Calculated properties

According to r2SCAN+rVV10, the (10$\bar{1}$) surface plane of AcBi$_3$S$_6$ (P2$_1$/m) has an ionization energy of 4.79 eV.
According to DFT-r2SCAN, scheelite-type YVO$_4$ has a shear modulus of 64 GPa and a Young's modulus of 169 GPa. Experimentally, YVO4 (I41/amd) has a Young's modulus of 133 GPa.
According to DFT-r2SCAN, MgHgSi2As4 (I-4) has a shear modulus of 34 GPa and a Young's modulus of 86 GPa.
At the r2SCAN+DMFT at 600 K level, La3Ir3O11 (Pn-3) (double counting: following, kelvin: 600) shows a magnetic ions' share of the states at the poorer edge of the gap by DMFT, taken as 0 if there is no gap or a wide band sets it of 0.00 %.